Calculated properties

[r²SCAN] In3Pt2TiSc2 (Amm2): imaginary part of the interband dielectric function at 3 eV = 13, imaginary part of the interband dielectric function at 5 eV = 9.4